Calculated properties

| Crystal | Space group | Case | Theory | Remark | Donor level (+1/0) above Ev [eV] | Donor level (+1/0) below Ec [eV] |
|---|---|---|---|---|---|---|
| Be2 Mg1 Te3 | Cc | Pr_Mg defect | HSE06 | further charges may be stable; 4f levels left out | 2.04 | 0.72 |